DFT results

r2SCAN+rVV10 run on SrSn4Se8 [R-3m, no. 166] finished: rms displacement at 298 K (Sr, c) = 0.115 Å, rms displacement at 298 K (Sr, perpendicular to c) = 0.162 Å, rms displacement at 298 K (Sn, c) = 0.165 Å, rms displacement at 298 K (Sn, perpendicular to c) = 0.107 Å, rms displacement at 298 K (Se, c) = 0.146 Å, rms displacement at 298 K (Se, perpendicular to c) = 0.127 Å